According to finite-field PBEsol, those unreacted Si-H bonds that were held in place (3 per cell) around the step Si-H* + SiMe3(NMe2) → Si-SiMe3* + HNMe2 on Si0.5Ge0.5(100)-(2×1) with the single dangling bond of every dimer atom passivated by H (1.2 nm² supercell) (remark: not checked against measurements; one random arrangement of the alloy; each bond is taken as a local mode) has a total stretching-mode intensity IIR before the reaction step (surface-normal field) of 38 km/mol.

At the DFT (r2SCAN) level, an O atom (bonded to 2 In, 1 Ga and 1 Zn; 2.60 Å from the defect) at an O vacancy with one H 5.5 Å away (charge +1; as H on metal; the missing O was bonded to 1 In and 2 Ga; the metals nearest to the vacant site are Ga at 1.8 Å, Ga at 2.1 Å, In at 2.3 Å, Ga at 2.8 Å and Ga at 3.3 Å) in non-crystalline In–Ga–Zn oxide with [In]:[Ga]:[Zn] = 2:3:1 (remark: such values missed their lab check; a learned potential made the glass) shows a ¹⁷O C_Q of 2.69 MHz and an asymmetry parameter η of the electric field gradient tensor of 0.81.

At the HSE06 ΔSCF on r2SCAN+rVV10 geometries level, a surface Hf atom (bonded to 4 O and 2 F, and to F of the adsorbate; 1.1 Å below the adsorbate-free surface's top heavy atom) beside intact adsorbed hexafluoroacetylacetone (enol) on fluorinated m-HfO2(001) with 7.6 bridging F/nm² (areal coverage of 0.95 per square nanometer) (remark: its lab check passed, but had no case like this; one of several forms of this termination; the surface is metastable, as it has a lower form; its calibration, in a metal, may not carry over; at best metastable, as a reacted form is lower; less sure for a transition metal in a compound) shows a Hf 4f7/2 binding energy (referenced to the vacuum level of the adsorbate-free surface, calibrated to one measured line) of 23.42 eV.

At the DD-r2SCAN level, a nearest-neighbor V_As–Se_As pair in cubic AsGa (net spin moment: 0 μB for charge 0, 1 μB for charge -1) (remark: one charge is never the lowest (negative U); the same atoms are lower as another defect; it has rearranged away from the named sites; from an extrapolated curve; such values missed their lab check) shows a lattice relaxation energy in charge state 0, starting from the relaxed structure of charge state -1 of 0.39 eV.

At the DFT (r2SCAN) level, an O atom (bonded to 4 In; 2.43 Å from the defect) at interstitial H (charge -1; as a hydroxyl; nearest metals Zn at 2.5 Å, In at 2.6 Å, In at 2.6 Å, Zn at 2.7 Å and In at 2.9 Å) in amorphous In-Zn oxide (In:Zn = 2:1) (remark: such values missed their lab check; a learned potential made the glass; it may ionize in a larger cell; metals trap two of the electrons, and in HSE06 such forms are almost never as stable as charge +1; includes a lasting rearrangement of the glass; the sign means little, as η is near 1) shows a ¹⁷O C_Q of -1.74 MHz and an asymmetry parameter η of the electric field gradient tensor of 0.93.

At the r2SCAN with half a core hole level, an O atom (neighbours Ga at 1.81 Å (which has 4 O), Ga at 1.91 Å (6 O), Ga at 1.95 Å (5 O)) in Ga2O3 in the amorphous phase (defect-free, melt-quenched sample 5, broadened by 1 eV, energy scale aligned to the experimental peak of ZnO) (remark: not checked against measurements; a learned potential made the glass) shows a maximum cross-section σ_max of the 1st of 4 O K-edge absorption peaks of 1.00 Mb, a X-ray absorption cross-section σ at the 2nd of 4 O K-edge peaks of 1.06 Mb, an O K-edge NEXAFS cross section at the 3rd of 4 maxima of 0.85 Mb and a σ_abs at the 4th of 4 O K-edge maxima of 0.96 Mb.

According to RPBE//rev-vdW-DF2, the reaction RuHCl(CO)3* + H* → RuCl(CO)3* + H2* on Al/Ru-terminated RuAl(110) (remark: this method puts whole depositions too far uphill) has a reaction energy E_rxn, non-interacting separate adsorbates of -0.07 eV.

According to HISS, a nearest-neighbor V_Zr–V_O pair in ordered Hf0.5Zr0.5O2 in Pc (2Hf+1Zr-coordinated O site (mean 2.11 Å), net spin polarization 1 μB in the +1 charge state and 0 μB in the 0 charge state, 0 state taken in its metastable configuration) (remark: such values missed their lab check) has an Eem^vert (e⁻ capture, initial q = +1) of 2.69 eV and an E_abs for electron photoemission to the conduction band from q = 0 (vertical) of 6.08 eV.